compound	space group	case	method	remark	result
niobium disilicide	P6_222	sodium diffusion via vacancies, occupying the Si lattice site, associated with a missing Si atom	DFT (r2SCAN)	-	net atomic charge of Na from Bader analysis, lowest-energy state 0.74 e; Na magnetic moment in the lowest-energy configuration 0 μB; relaxation volume in the lowest-energy state 5.6 Å³; closest Na-Nb contact in the lowest-energy structure 2.63 Å; closest Na-Si contact in the lowest-energy structure 2.69 Å
dinickel silicide	Pnma	sodium diffusion via vacancies, replacing nickel, paired with a nickel vacancy, b the shortest and c the longest axis	DFT (r2SCAN)	-	Bader charge on Na at the saddle point 0.74 e; magnetic moment of Na at the transition state 0 μB; relaxation volume ΔV_rel at the transition state 7.6 Å³; shortest Na-Si interatomic distance at the saddle point 2.53 Å; shortest Na-Ni interatomic distance at the saddle point 2.54 Å
Na interstitial in a-Ru50Ti50	-	initial guess: largest voids, structure relaxed, mean across sites	DFT (r2SCAN)	a learned potential made the glass	QTAIM charge of Na at the equilibrium position 0.70 e; Bader volume of Na at rest 7.1 Å³; Na magmom, relaxed site 0 μB; nearest-neighbour distance from Na at its equilibrium position 2.53 Å
niobium diboride	P6/mmm	sodium diffusion via vacancies, occupying the Nb lattice site, associated with a missing Nb atom	DFT (r2SCAN)	-	net atomic charge of Na from Bader analysis, lowest-energy state 0.79 e; Na magnetic moment in the lowest-energy configuration 0 μB; relaxation volume in the lowest-energy state -4.1 Å³; closest Na-B contact in the lowest-energy structure 2.44 Å; closest Na-Nb contact in the lowest-energy structure 3.10 Å